DFT-HSE06 run on HgAg2GeTeS3 (Cm, monoclinic) finished: calculated band gap = 0.80 eV
DFT-HSE06 run on defect chalcopyrite ZnGa2S4 (I-4) finished: calculated band gap = 3.59 eV